Computed values

Crystal  System  Functional  Remark  Result
Br-substituted H:Si(100)-(2×1) (0.8 Br/nm² replacing H, originally one H per dimer atom)  recoil ejection of Br from the surface, Br recoil perpendicular to and away from the surface, outermost site, 1 Br–Si surface bond, cell area 1.18 nm², 0 K  HSE06 on r²SCAN geometries  the same calculation in r2SCAN missed its lab check on differences between elements' cohesive energies  unrelaxed removal energy of neutral Br (all atoms fixed) 3.62 eV
uncovered Al(100) substrate  recoil ejection of Al from the surface, kick 25° from the outward normal at a random open azimuth to the Al atom, which has 8 Al-Al bonds to the surface and is outermost, 1.27 nm² cell at 0 K  r²SCAN+rVV10 on r²SCAN geometries  the same calculation in r2SCAN missed its lab check on differences between elements' cohesive energies  unrelaxed removal energy of neutral Al (all atoms fixed) 4.36 eV
β-Si3N4(0001) with 6.0 Cl and 6.0 NH per nm²  recoil ejection of Cl from the surface, kick along the outward normal to the Cl atom, which has 1 Cl-Si bond to the surface and is outermost, 1.50 nm² cell at 0 K  RPBE on r²SCAN geometries  not checked against measurements  unrelaxed removal energy of neutral Cl (all atoms fixed) 4.44 eV
α-quartz SiO2(0001) with 9.7 geminal silanols per nm²  recoil ejection of Si(OH)2 from the surface, whole Si(OH)2 group kicked along the outward surface normal, 2 Si–O bonds to the surface, group's Si atom 1.00 Å below the topmost atom, 1.44 nm² cell, 0 K  HSE06 on r²SCAN geometries  not checked against measurements  E_removal (neutral Si(OH)2 to infinite separation, unrelaxed) 11.65 eV
Cl-Ge(100)(2×1) with one Ge-Cl bond on each dimer atom  recoil ejection of Cl from the surface, Cl recoil perpendicular to and away from the surface, outermost site, 1 Cl–Ge surface bond, cell area 1.28 nm², 0 K  r²SCAN  this method missed its lab check on differences between elements' cohesive energies  unrelaxed removal energy of neutral Cl (all atoms fixed) 3.52 eV
bare GaN(10-10) surface  recoil ejection of N from the surface, kick 50° from the outward normal at a random open azimuth to the N atom, which has 3 N-Ga bonds to the surface and is outermost, 0.99 nm² cell at 0 K  r²SCAN+rVV10 on r²SCAN geometries  not checked against measurements  unrelaxed removal energy of neutral N (all atoms fixed) 6.99 eV
bare α-Al2O3(1-102)  recoil ejection of O from the surface, T = 0 K, cell area A = 1.22 nm², outward recoil ⊥ surface, outermost O bound to 3 substrate Al atoms  RPBE on r²SCAN geometries  not checked against measurements  unrelaxed removal energy of neutral O (all atoms fixed) 8.68 eV
initially clean TiN(100) surface with F added to a coverage of 5.6 × 10¹⁴ cm⁻²  recoil ejection of F from the surface, F recoil perpendicular to and away from the surface, outermost site, 1 F–Ti surface bond, cell area 0.71 nm², 0 K  PBEsol on r²SCAN geometries  not checked against measurements  unrelaxed removal energy of neutral F (all atoms fixed) 6.20 eV
surface obtained by adding 1.4 Cl atoms per nm² to bare Cu(110)  recoil ejection of Cl from the surface, T = 0 K, cell area A = 0.72 nm², outward recoil ⊥ surface, outermost Cl bound to 2 substrate Cu atoms  PBEsol on r²SCAN geometries  the same calculation in r2SCAN missed its lab check on differences between elements' cohesive energies  unrelaxed removal energy of neutral Cl (all atoms fixed) 3.91 eV
amorphous HfO2 with 6.7 OH per nm²  recoil ejection of OH from the surface, 1.19 nm² cell, 0 K, initial velocity along the outward normal given to the whole OH unit, which is anchored by 1 O-Hf bond and whose O sits 0.54 Å below the top atom  RPBE on r²SCAN geometries  not checked against measurements; a learned potential made the glass  E_removal (neutral OH to infinite separation, unrelaxed) 5.51 eV
Si0.5Ge0.5(100), with OH on each dimer's Si and H on its Ge, on alternate sides of the row  recoil ejection of OH from the surface, kick along the outward normal to the group OH as a whole, which has 1 O-Si bond to the surface and whose O lies 0.57 Å below the highest atom, 1.22 nm² cell at 0 K  r²SCAN  not checked against measurements  E_removal (neutral OH to infinite separation, unrelaxed) 4.72 eV
diamond(111), with one H on each top C atom  recoil ejection of CH from the surface, CH recoiling as a unit along the outward normal, bound to the surface by 3 C–C bonds, its C initially 1.10 Å below the uppermost atom, 0.88 nm² supercell at 0 K  RPBE on r²SCAN geometries  the same calculation in r2SCAN missed its lab check on differences between elements' cohesive energies  E_removal (neutral CH to infinite separation, unrelaxed) 11.07 eV